First-principles data

When a Zn atom (bonded to 4 O; 3.64 Å from the defect) at an O vacancy holding one H (charge +1; as H on metal; the missing O was bonded to 4 In; nearest metals In at 2.0 Å, In at 2.3 Å, In at 2.5 Å, In at 2.7 Å and In at 3.6 Å) in amorphous phase of In-Ga-Zn-O with 2:1:1 cation stoichiometry is calculated with r²SCAN (remark: such values missed their lab check; a learned potential made the glass), the ⁶⁷Zn quadrupolar coupling constant C_Q is -15.2 MHz and the electric-field-gradient (EFG) asymmetry η is 0.72.

We ran r²SCAN on interstitial O near the interface of SiO2 on Si(110) (2.0 Å into the Si from interface 1, bonded to 2 Si at charge 0) (remark: one site in one model; shallow levels aren't counted) and found that its Fermi-level-independent charge state within the band gap of Si is 0.00 e.